near-interface V_O–H defect in the o-Hf0.5Zr0.5O2(100)/a-SiO2 stack, a-SiO2 side of interface 1, d = 1.9 Å by HSE06 (remark: one site in one model; the passivant doesn't stay bonded at the defect; not checked against measurements) => binding energy (positive if bound) relative to interstitial H 2.8 Å into the amorphous SiO2 (Fermi level at mid-gap of orthorhombic Hf0.5Zr0.5O2) 0.99 eV